Simulation summary

Calculations on MoTe2O7 (P21/c, monoclinic) with r²SCAN shifted to the HSE06 gap yield a refractive index n (λ → ∞) of 2.14, a high-frequency dielectric constant of 4.57, a refractive index at 589 nm of 2.21, a birefringence Δn at long wavelengths of 0.097, a birefringence at 589 nm of 0.112 and an Abbe coefficient of 21.
With r²SCAN+U shifted to the HSE06 gap, we obtain for Mg2Ta2VO8 (C2/c, monoclinic) a refractive index n (λ → ∞) of 2.06, a high-frequency dielectric constant of 4.24, a refractive index at 589 nm of 2.15, a birefringence Δn at long wavelengths of 0.036, a birefringence at 589 nm of 0.024 and an E_onset (direct absorption, α = 1/μm) of 2.66 eV.